First-principles data

Zr6CON (space group P42nm), (001) surface, ending in Zr2O over Zr2C
functional: DFT-r2SCAN
workfunction: 3.09 eV